Simulation summary

GeBiSb3Te7 [P3m1] / rev-vdW-DF2 / lattice constant a: 4.325 Å / lattice constant c: 23.73 Å
TiSiGe [F222, no. 22] / GGA-PBEsol / lattice constant a: 4.881 Å / lattice constant b: 8.356 Å / lattice constant c: 8.632 Å / density: 5.606 g/cm³ / mean distance to the nearest neighbour: 2.575 Å / shortest distance between two atoms: 2.574 Å